DFT results

Formula & System & Method & Remark & Largest depth attained by Ne along the inward normal from the uppermost host atom (negative above it) [Å] & Smallest projectile–F internuclear distance during the collision [Å] & Smallest projectile–Si internuclear distance during the collision [Å] & Maximum recoil energy of any Si target atom [eV] & Maximum recoil energy of any F target atom [eV] \\
\hline
initially clean Si(100)-p(2×2) buckled-dimer surface with F at a coverage of 13.5 × 10¹⁴ cm⁻² & one impact of a neutral 25 eV Ne atom, 0° incidence, line of flight 0.72 Å from F located 1.0 Å above the top and 1.81 Å from Si located 0.2 Å under the top, surface temperature 0 K & r2SCAN molecular dynamics & one trajectory, not a mean & -0.41 & 1.33 & 1.87 & 11.23 & 6.79 \\